[B3LYP-D4/C-PCM] third transition state in the aqueous cleavage of the Ge-Si bond of Ge(SiH3)(OH)2-SiH3 (a cluster model of SiGe) by F⁻, 2 further explicit waters, etchant at 1 mol/L, associative path; at this point: H transfer: germanium–silicon separation along the bond to the leaving group = 4.077 Å, magnitude of the unstable-mode frequency = 1132 cm^-1
[B3LYP-D4/C-PCM] second intermediate in the aqueous oxidation of the Ge-Si bond of Ge(GeH3)(SiH3)(OH)-SiH3 (a cluster model of SiGe) by H2O2, 3 further explicit waters, etchant at 1 mol/L, multistep oxidation; at this point: with the bond broken and nothing in its place: germanium–silicon separation along the bond to the leaving group = 4.472 Å
[B3LYP-D4/C-PCM] first transition state (TS1) along the pathway by which HF breaks the Ge–Si bond of GeH(SiH3)F-SiH3 (a cluster representing SiGe) in water, 3 further explicit waters, etchant at 1 mol/L, associative path; at this point: Ge-F forms and 2 H transfers: germanium–silicon separation along the bond to the leaving group = 2.390 Å, magnitude of the unstable-mode frequency = 416 cm^-1, internuclear distance of the nascent Ge–F bond = 2.333 Å, ∠(incoming group···central atom–leaving group) = 82 deg
[B3LYP-D4/C-PCM] the first transition state in the aqueous oxidation of the Ge-Si bond of Ge(OH)3-SiH3 (a cluster model of SiGe) by HO2⁻, 3 further explicit waters, etchant at 1 mol/L, multistep oxidation; at this point: Si-O forms: germanium–silicon separation along the bond to the leaving group = 2.387 Å, magnitude of the unstable-mode frequency = 70 cm^-1
[B3LYP-D4/C-PCM] first intermediate in the aqueous cleavage of the Ge-Si bond of Ge(OSiH3)3-SiH3 (a cluster model of SiGe under its native oxide) by OH⁻, 3 further explicit waters, etchant at 1 mol/L, associative path; at this point: adduct: germanium–silicon separation along the bond to the leaving group = 2.390 Å
[B3LYP-D4/C-PCM] the first intermediate in the aqueous cleavage of the Ge-Si bond of Ge(SiH3)(OH)2-SiH3 (a cluster model of SiGe) by F⁻, 3 further explicit waters, etchant at 1 mol/L, associative path; at this point: adduct: germanium–silicon separation along the bond to the leaving group = 2.386 Å, new-bond length d(Ge–F) = 2.293 Å, angle between the newly formed bond and the leaving-group bond = 78 deg
[B3LYP-D4/C-PCM] third transition state in the aqueous cleavage of the Ge-Si bond of Ge(SiH3)(OH)2-SiH3 (a cluster model of SiGe) by water (helped by F⁻), 3 further explicit waters, etchant at 1 mol/L, associative path; at this point: 2 H transfers: germanium–silicon separation along the bond to the leaving group = 4.320 Å, magnitude of the unstable-mode frequency = 720 cm^-1
[B3LYP-D4/C-PCM] first activated complex formed when an aqueous HF2⁻ ion breaks the germanium–silicon bond of the SiGe model compound Ge(SiH3)(OH)2-SiH3, 2 further explicit waters, etchant at 1 mol/L, associative path; at this point: Ge-F forms and 3 H transfers: germanium–silicon separation along the bond to the leaving group = 2.398 Å, magnitude of the unstable-mode frequency = 973 cm^-1, internuclear distance of the nascent Ge–F bond = 2.895 Å, ∠(incoming group···central atom–leaving group) = 69 deg
[B3LYP-D4/C-PCM] first intermediate in the aqueous oxidation of the Ge-Si bond of Ge(OSiH3)2(SiH3)-SiH3 (a cluster model of SiGe under its native oxide) by HO2⁻, 3 further explicit waters, etchant at 1 mol/L, multistep oxidation; at this point: with the bond whole: germanium–silicon separation along the bond to the leaving group = 2.799 Å
[B3LYP-D4/C-PCM] TS2 (aqueous Ge–Si cleavage by HF2⁻, GeHF2-SiH3 cluster model of SiGe), 3 further explicit waters, etchant at 1 mol/L, associative path; at this point: Ge-F forms and 2 H transfers: germanium–silicon separation along the bond to the leaving group = 2.386 Å, magnitude of the unstable-mode frequency = 113 cm^-1, internuclear distance of the nascent Ge–F bond = 2.325 Å, ∠(incoming group···central atom–leaving group) = 72 deg
[B3LYP-D4/C-PCM] the third transition state in the aqueous cleavage of the Ge-Si bond of Ge(OSiH3)2(SiH3)-SiH3 (a cluster model of SiGe under its native oxide) by OH⁻, 3 further explicit waters, etchant at 1 mol/L, associative path; at this point: H transfer: germanium–silicon separation along the bond to the leaving group = 4.077 Å, magnitude of the unstable-mode frequency = 1092 cm^-1
[B3LYP-D4/C-PCM] second transition state in the aqueous oxidation of the Ge-Si bond of Ge(OSiH3)3-SiH3 (a cluster model of SiGe under its native oxide) by peracetic acid, 3 further explicit waters, etchant at 1 mol/L, multistep oxidation; at this point: Ge-Si breaks and H transfer: germanium–silicon separation along the bond to the leaving group = 2.845 Å, magnitude of the unstable-mode frequency = 364 cm^-1